DFT results

We ran r2SCAN on a Zn atom (bonded to 4 O; 3.50 Å from the defect) at an O vacancy holding one H (charge -1; as H on metal; the missing O was bonded to 3 Ga; nearest metals Ga at 1.9 Å, Ga at 2.4 Å, Ga at 2.5 Å, Ga at 2.7 Å and Zn at 3.4 Å) in a-InGaZnO₄ model prepared by cooling at 3 K/ps (remark: not checked against measurements; a learned potential made the glass; it may ionize in a larger cell; metals trap two of the electrons, and in HSE06 such forms are almost never as stable as charge +1; without the cell's charged background, about 0.2 eV higher per unit of positive charge; with the core hole its sign may differ) and found that its initial-state chemical shift of the Zn 1s binding energy from its mean in the defect-free film is 0.51 eV and its initial-state zinc 1s core-electron binding energy minus that of the same atom without the defect is 0.17 eV.